| compound | system | method | remark | critical defect density nc for a 10% loss of lattice thermal conductivity (LTC) at 300 K [cm^-3] | critical defect density nc for a 50% loss of lattice thermal conductivity (LTC) at 300 K [cm^-3] |
|---|---|---|---|---|---|
| 4H-SiC | Ni(i), 4H, q = +1, S = 1/2, phonon–free-carrier scattering neglected, isotropic average | HSE06 (partly with r²SCAN force constants) + T-matrix and Boltzmann transport | the same calculation in r2SCAN missed its lab check on dopants that give free carriers; the defect's scattering is probably a little low; leaves out scattering by the defect's spin or reorientation; rough, as its electronic state depends on the k-points | 1.9e+18 | 4.1e+19 |